1. Zr on W's site beside an adatom of H in free-standing monolayer 2H-WSe2: rev-vdW-DF2 (remark: the same atoms are lower as another defect; not checked against measurements) binding energy E_b (isolated defects minus complex) for neutral defects 1.54 eV
2. Zr on Mo's site beside an adatom of H in free-standing monolayer 2H-MoS2: HSE06 (remark: the same atoms are lower as another defect; not checked against measurements) binding energy E_b (isolated defects minus complex) for neutral defects 1.57 eV